Calculated properties

Task: estimate the r²SCAN+D3(BJ) result for HfTi₃S₂Se₄Te₂ in Cm, monoclinic.
Answer: mean nearest-neighbour (NN) distance of hafnium for a coordination number of 6 2.675 Å and mean nearest-neighbour (NN) distance of titanium for a coordination number of 6 2.576 Å

Q: What does r²SCAN+rVV10 give for HfNbSe₃Te in Pm, monoclinic?
A: The mean nearest-neighbour (NN) distance of hafnium for a coordination number of 6 is 2.704 Å.

Q: What does HSE06+D3 give for HfZrS₄ in C2/c, monoclinic?
A: The mean nearest-neighbour (NN) distance of hafnium for a coordination number of 6 is 2.533 Å.

Task: estimate the r2SCAN result for HfZrNi4Cu6 in Immm.
Answer: mean nearest-neighbour (NN) distance of hafnium for a coordination number of 6 2.716 Å

Q: What does HSE06 give for KHfO3 in C2/m?
A: The mean nearest-neighbour (NN) distance of hafnium for a coordination number of 6 is 2.104 Å.

Task: estimate the HSE06+D3 result for HfSSe in Cm, monoclinic.
Answer: mean nearest-neighbour (NN) distance of hafnium for a coordination number of 6 2.596 Å

Task: estimate the r²SCAN+rVV10 result for HfTiTa2Se8 in P-1.
Answer: mean nearest-neighbour (NN) distance of hafnium for a coordination number of 6 2.639 Å

Task: estimate the r2SCAN result for NaHf₃O₆ in Cm, monoclinic.
Answer: mean nearest-neighbour (NN) distance of hafnium for a coordination number of 6 2.115 Å

Task: estimate the r2SCAN result for Li₂HfZr₃N₆ in Cm, monoclinic.
Answer: mean nearest-neighbour (NN) distance of hafnium for a coordination number of 6 2.220 Å and mean nearest-neighbour (NN) distance of zirconium for a coordination number of 6 2.242 Å

Q: What does r2SCAN give for Ca₃HfSn₂N₆ in C2/m, monoclinic?
A: The mean nearest-neighbour (NN) distance of hafnium for a coordination number of 6 is 2.237 Å and the mean nearest-neighbour (NN) distance of tin for a coordination number of 6 is 2.266 Å.

Q: What does r²SCAN+D3(BJ) give for HfZr₃Sn₂S₄Se₈ in Cm, monoclinic?
A: The mean nearest-neighbour (NN) distance of hafnium for a coordination number of 6 is 2.660 Å and the mean nearest-neighbour (NN) distance of zirconium for a coordination number of 6 is 2.648 Å.

Q: What does r²SCAN+rVV10 give for HfMo₂Ti₂S₅Se₅ in Cm, monoclinic?
A: The mean nearest-neighbour (NN) distance of hafnium for a coordination number of 6 is 2.611 Å and the mean nearest-neighbour (NN) distance of molybdenum for a coordination number of 6 is 2.517 Å.

Q: What does r2SCAN give for MgHfTiO5 in Cmc21?
A: The mean nearest-neighbour (NN) distance of hafnium for a coordination number of 6 is 2.070 Å.

Q: What does r2SCAN give for Mg₂Cu₂HfSiO₈ in C2/m, monoclinic?
A: The mean nearest-neighbour (NN) distance of hafnium for a coordination number of 6 is 2.057 Å and the mean nearest-neighbour (NN) distance of silicon for a coordination number of 6 is 1.833 Å.

Q: What does r2SCAN give for In₂MnHf₂S₆ in C2/m, monoclinic?
A: The mean nearest-neighbour (NN) distance of hafnium for a coordination number of 6 is 2.543 Å.

Q: What does HSE06+D3 give for Hf₂ZrPt₂Se₁₀ in Cm, monoclinic?
A: The mean nearest-neighbour (NN) distance of hafnium for a coordination number of 6 is 2.654 Å and the mean nearest-neighbour (NN) distance of zirconium for a coordination number of 6 is 2.674 Å.

Q: What does r2SCAN give for Y₄HfZr₂O₁₂ in P1̄, triclinic?
A: The mean nearest-neighbour (NN) distance of hafnium for a coordination number of 6 is 2.088 Å.

Q: What does r2SCAN give for Y4HfZrAs5P in Cm?
A: The mean nearest-neighbour (NN) distance of hafnium for a coordination number of 6 is 2.730 Å and the mean nearest-neighbour (NN) distance of zirconium for a coordination number of 6 is 2.759 Å.

Task: estimate the r2SCAN result for Sc₃HfTi₄N₈ in C2/m, monoclinic.
Answer: mean nearest-neighbour (NN) distance of hafnium for a coordination number of 6 2.176 Å and mean nearest-neighbour (NN) distance of titanium for a coordination number of 6 2.168 Å

Q: What does r2SCAN give for Ca2Y4HfTiP8 in C2/m?
A: The mean nearest-neighbour (NN) distance of hafnium for a coordination number of 6 is 2.687 Å and the mean nearest-neighbour (NN) distance of titanium for a coordination number of 6 is 2.649 Å.

Task: estimate the HSE06+D3 result for Hf₅ZrS₂Se₁₀ in P1, triclinic.
Answer: mean nearest-neighbour (NN) distance of hafnium for a coordination number of 6 2.639 Å

Task: estimate the r²SCAN+D3(BJ) result for Hf2Zr3SSe9 in Cm.
Answer: mean nearest-neighbour (NN) distance of hafnium for a coordination number of 6 2.644 Å and mean nearest-neighbour (NN) distance of zirconium for a coordination number of 6 2.680 Å